First-principles data

crystal & space group & case & functional & E_surf [J/m^2] \\
\hline
uranium antimonide & #221 & (211) face & r²SCAN & 0.69 \\
VNi6Ge & P4/mmm & (001) surface & r²SCAN & 2.09 \\